First-principles data

Calculations on SmPtAl (space group Pnma, #62) with DFT-r2SCAN yield a maximum phonon energy of 35 meV.